ωB97X-D3(BJ) gives the pre-reactive complex in the gas-phase reaction of TaCl5 with CH3CH(CH3)OH forming Ta(CH3CH(CH3)O)Cl4 and HCl (in the singlet electronic state) a S − ΣS(free reactants) at 298 K, 1 bar of -163.1 J/(mol K) and a sum of Hirshfeld atomic charges Σq over the fragment from reactant 1 of -0.25 e.
ωB97X-D3(BJ) predicts that the product complex of the gas-phase abstraction WCl5 + SiCl3 → WCl4 + SiCl4 (triplet) has a S − ΣS(free reactants) at 298 K, 1 bar of -160.6 J/(mol K), a sum of Hirshfeld atomic charges Σq over the fragment from reactant 1 of -0.17 e and a spin density summed over the first reactant's atoms of 1.99.